According to PET-OMat-S (machine-learned potential), Bi2Te3-type In2Te3 (remark: doubtful: it includes the strain energy of another functional's geometry) has an E_form of -0.24 eV/atom. As measured, In2Te3 (F-43m) has a formation enthalpy of -47.4 kcal/mol (298 K, combustion calorimetry).
According to PET-OMAD-S (machine-learned potential), tetragonal Al2SbAs (P-4m2) has an E_form of -0.25 eV/atom.
At the DFT (PBEsol) level, tetragonal Ga2S2Te (I41md) shows an E_form of -0.57 eV/atom.
According to DFT (PBEsol), orthorhombic Ti3Mo3Ga4 (Amm2) has an E_form of -0.33 eV/atom.
At the DFT-LDA level, rhombohedral Pb2SSe (R-3m) (remark: doubtful: it includes the strain energy of another functional's geometry) shows an E_form of -0.54 eV/atom.
According to PET-OMAD-S (machine-learned potential), KInBr2 (P-3m1) has an E_form of -1.23 eV/atom.
According to DFT (r2SCAN), L10 NiCu has an E_form of 0.09 eV/atom.
At the DFT-LDA level, hexagonal NbSiC2 (P63mc) shows an E_form of 0.14 eV/atom.
At the PET-OMat-S (machine-learned potential) level, monoclinic In4PAs2Sb (Cm) shows an E_form of -0.18 eV/atom.
At the vdW-DF-cx level, cubic Sc3La (Fm-3m) shows an E_form of 0.09 eV/atom.
According to DFT (PBEsol), Hf2ZrNbO8 (Pmm2) has an E_form of -3.25 eV/atom.
At the DFT (PBE) level, Al4PBi2Sb (Pmm2) (remark: doubtful: it includes the strain energy of another functional's geometry) shows an E_form of -0.10 eV/atom.
At the vdW-DF-cx level, PbSi3C2Ge2 (Pm) (remark: doubtful: it includes the strain energy of another functional's geometry) shows an E_form of 0.23 eV/atom.
According to PET-MAD-S 1.6 (machine-learned potential), monoclinic GaAlSb2 (Cm) has an E_form of -0.24 eV/atom.
According to DFT (PBEsol), monoclinic FeCoSn2 (P21) has an E_form of 0.06 eV/atom.
According to revTPSS, rhombohedral Li2HfWO6 (R3) (remark: doubtful: it includes the strain energy of another functional's geometry) has an E_form of -2.55 eV/atom.